First-principles data

[DFT (r2SCAN)] ZnBe3Se4 (P-43m, no. 215): volume = 19 Å³ per atom
[DFT (r2SCAN)] HfTaAs (Pnma, no. 62), (1 0 1) facet: work function = 3.7 eV